Computed values

- 4H-SiC [P63mc], B on Si's site next to interstitial C, 4H polytype, charge 0, spin 1/2, on the hexagonal site of Si, about Cs symmetry, nucleus: C with 1 B at 1.46 Å and 2 C at 1.52 Å, part of the defect and with the most spin: r²SCAN on HSE06 geometries (remark: in a test radical the isotropic part was over 25% off the all-electron value) isotropic ¹³C hyperfine coupling constant 138 MHz, b(¹³C) (where A∥ = a + 2b) 63.8 MHz